A Zn atom (bonded to 5 O at 1.93 to 2.21 Å) in InGaZnO<sub>4</sub> (amorphous, quench rate = 3 K/ps) (defect-free, quenched sample 5) was studied in DFT (r2SCAN) (remark: such values missed their lab check; a learned potential made the glass), where its ⁶⁷Zn quadrupolar coupling constant C_Q equals -17.9 MHz and its asymmetry parameter η of the electric field gradient tensor equals 0.11.